First-principles data

## SrAg2SeTe (P3m1), +1.5% biaxial strain in the (10-10) plane
HSE06 results
mean atomic volume: 27.8 A^3/atom

## CdZn2S3 (P3m1)
MACE-MPA-0 (machine-learned potential) results
mean atomic volume: 22.1 A^3/atom

## Zr3Pd2NiAl3 (P-62m)
PBEsol results
mean atomic volume: 16.8 A^3/atom

## Mg2La3In (Cmmm)
r²SCAN results
mean atomic volume: 31.3 A^3/atom

## CH7P7Se4 (Pc)
r2SCAN+D3(BJ) results
mean atomic volume: 18.5 A^3/atom

## C20H8Se2 (P21/c)
SevenNet-0+D3(BJ) (machine-learned potential) results
remark: doubtful: it relaxed to a cell whose proportions differ from the given one's by over 8%
mean atomic volume: 10.6 A^3/atom

## Ga5N3As2 (R3m)
r²SCAN results
mean atomic volume: 15.5 A^3/atom

## LaNi (Cmcm)
r²SCAN results
mean atomic volume: 22.7 A^3/atom